DFT results

| Crystal | Space group | Theory | ΔEf [eV per atom] |
|---|---|---|---|
| monoclinic Zr2InSe4 | #10 | r2SCAN | -1.3 |
| trigonal Nb2Ir3Ru3 | #164 | MS1 | -0.4 |
| C2H8ClNOSi | P-1 | HSE06+D3(BJ) | -0.3 |
| cubic AgYPo2 | #227 | PET-MAD-S 1.6 (machine-learned potential) | -0.7 |